DFT results

We ran DFT (r2SCAN) on BaCuSn [No. 44] (remark: doubtful) and found that its room-temperature resistivity is 64.7 μΩ cm.
We ran DFT (PBEsol) on ordered Ba$_{0.5}$Sr$_{0.5}$TaO$_{3}$ [No. 123] (+1.2% shear strain between [001] and [110]) and found that its room-temperature resistivity is 9.4 μΩ cm.
When ZrNbGaC [No. 187] is calculated with DFT (PBEsol), the room-temperature resistivity is 45.2 μΩ cm.
We ran DFT (PBEsol) on ZrTiMoN3 [P312] and found that its room-temperature resistivity is 41.7 μΩ cm.
When CaPdAgGa [No. 160] is calculated with DFT (PBEsol), the room-temperature resistivity is 16.2 μΩ cm.
We ran DFT (r2SCAN) on Hf$_{3}$TaC$_{4}$ [No. 123] and found that its room-temperature resistivity is 16.9 μΩ cm.
We ran DFT (r2SCAN) on ZrNbV$_{2}$N$_{4}$ [No. 25] and found that its room-temperature resistivity is 52.1 μΩ cm.
We ran DFT (PBEsol) on Pt6InGe [I-42m] (remark: doubtful) and found that its room-temperature resistivity is 48.3 μΩ cm.
We ran DFT (r2SCAN) on BaZn$_{3}$Si [No. 107] and found that its room-temperature resistivity is 27.5 μΩ cm.
When SrAgLiSi$_{2}$ [No. 119] is calculated with DFT (r2SCAN), the room-temperature resistivity is 16.5 μΩ cm.
When PtPdAgGa [No. 99] is calculated with DFT (PBEsol), the room-temperature resistivity is 4.6 μΩ cm.
We ran DFT (PBEsol) on ordered Sr$_{0.5}$Ca$_{0.5}$PtGa$_{2}$ [No. 38] and found that its room-temperature resistivity is 27.8 μΩ cm.
When ordered Al$_{0.5}$In$_{0.5}$Zr$_{2}$C [No. 187] is calculated with DFT (PBEsol), the room-temperature resistivity is 17.3 μΩ cm.
We ran DFT (r2SCAN) on Ta5Mo3 [Cmmm] and found that its room-temperature resistivity is 10.2 μΩ cm.
We ran DFT (r2SCAN) on Ti$_{2}$PtNiCu$_{2}$Al$_{2}$ [No. 115] and found that its room-temperature resistivity is 59.9 μΩ cm.
When AuCu$_{4}$Sn [No. 216] is calculated with DFT (r2SCAN), the room-temperature resistivity is 12.9 μΩ cm.
We ran DFT (r2SCAN) on Ca$_{2}$Cu [No. 139] and found that its room-temperature resistivity is 14.7 μΩ cm.
We ran DFT (r2SCAN) on LaNi2As2 [P-3m1] and found that its room-temperature resistivity is 25.6 μΩ cm.
We ran DFT (PBEsol) on MgPt$_{6}$Cu [No. 225] and found that its room-temperature resistivity is 10.4 μΩ cm.
We ran DFT (r2SCAN) on ScRhAu2 [P4/mmm] and found that its room-temperature resistivity is 16.0 μΩ cm.
We ran DFT (r2SCAN) on TaVGe [No. 69] (on the lattice of TaNbGe) and found that its room-temperature resistivity is 80.6 μΩ cm.
When Ba$_{2}$Ag$_{2}$SnAs [No. 187] is calculated with DFT (r2SCAN), the room-temperature resistivity is 51.9 μΩ cm.
We ran DFT (PBEsol) on BaAuGe$_{3}$ [No. 107] (on the lattice of BaIrGe3) and found that its room-temperature resistivity is 13.4 μΩ cm.
We ran DFT (r2SCAN) on Ta$_{2}$NbB$_{4}$ [No. 71] and found that its room-temperature resistivity is 9.4 μΩ cm.